With RPBE ΔSCF on r2SCAN+rVV10 geometries, we obtain for a surface Ru atom (bonded to H, 6 Al and 4 Ru; 0.1 Å above the adsorbate-free surface's top heavy atom; one of 2 alike) beside reacted SiH3(NiPr2) (split into C6H15NSi (on Al and Ru) and 2 × H (on Ru)) on RuAl(110) (clean surface) (surface concentration Γ = 1.00 nm⁻²) (remark: its lab check passed, but had no case like this; other products may be lower) a Ru 3d5/2 core-level shift with respect to the substrate line of -0.01 eV.